Computed values

Q: What does r2SCAN give for interstitial Fe in wurtzite AlN (P63mc) (charge +1, 3 unpaired electrons)?
A: The Fe–Al distance (4th to 6th nearest Al atoms) is 2.43 Å and the Fe–Al stretching force constant for the 4th to 6th nearest Al atoms is 4.9 eV/Å².